Computed values

Compound & Space group & Functional & Result \\
\hline
AgLiTe$_2$F$_{10}$ & P$\bar{1}$, No. 2 & an optimally tuned hybrid (PBE-based, with a spin-orbit correction) & calculated excess of the least direct gap over the band gap, by the optimally tuned hybrid 0.04 eV \\
Ag3VO4 & I-42m & an optimally tuned hybrid (PBE-based, with a spin-orbit correction) & calculated excess of the least direct gap over the band gap, by the optimally tuned hybrid 0.37 eV \\
Cu2ZnSiS4 & Pmn21 & an optimally tuned hybrid (PBE-based, with a spin-orbit correction) & calculated excess of the least direct gap over the band gap, by the optimally tuned hybrid 0.00 eV \\
Na2H2S3O10F2 & C2 & an optimally tuned hybrid (PBE-based) & calculated excess of the least direct gap over the band gap, by the optimally tuned hybrid 0.00 eV; tuned share of exact exchange at short range 47.1 %; spread of the Wannier function that it's tuned on 2.61 Å² \\